wurtzite gallium(III) nitride (P6_3mc), Zr-on-Ga substitution, q = +1, defect density 1×10²⁰ cm⁻³, without phonon-carrier scattering; HSE06 (partly with r²SCAN force constants) + T-matrix and Boltzmann transport (remark: the same calculation in r2SCAN missed its lab check on dopants that give free carriers; the defect's scattering is probably a little low; from a small supercell, whose images affect the defect strongly); lattice thermal conductivity at 300 K (perpendicular to c) 160 W/(m K); lattice thermal conductivity at 300 K (along c) 142 W/(m K)